Task: estimate the r²SCAN+rVV10 with HSE06 band edges result for F-43m ZnS (110) with a Fm-3m Ca (110) overlayer (remark: this method failed a lab check: a barrier's change between two metals on one substrate).
Answer: Schottky barrier Φn 1.07 eV and Schottky barrier Φp 2.33 eV